compound & case & method & remark & ²⁵Mg isotropic hyperfine coupling constant [MHz] & anisotropic ²⁵Mg hyperfine coupling constant b (A∥ = a + 2b) [MHz] \\
\hline
MgO & N–H complex (N(O)–H(i)), charge -1, spin 1/2, about Cs symmetry, nucleus: Mg with 1 H at 1.85 Å, 1 N at 2.03 Å and 5 O at 2.09 to 2.26 Å, 1.85 Å from the atom with the most spin & r²SCAN on HSE06 geometries & this charge is never the stable one; the isotropic part lacks core polarization & -0.33 & -0.78 \\